Simulation summary

According to G0W0@ωB97X-D3(BJ)//ωB97X-D3(BJ), gaseous SiPh(OMe)2 (name: dimethoxo(phenyl)silicon) (remark: not checked against measurements) has a binding energy of occupied level 7 (counted from the highest, with levels of like energy grouped) of 11.4 eV, a binding energy of occupied level 8 (counted from the highest, with levels of like energy grouped) of 11.7 eV, a binding energy of occupied level 9 (counted from the highest, with levels of like energy grouped) of 11.7 eV, a binding energy of occupied level 10 (counted from the highest, with levels of like energy grouped) of 12.0 eV, a binding energy of occupied level 11 (counted from the highest, with levels of like energy grouped) of 12.1 eV and a binding energy of occupied level 12 (counted from the highest, with levels of like energy grouped) of 12.4 eV.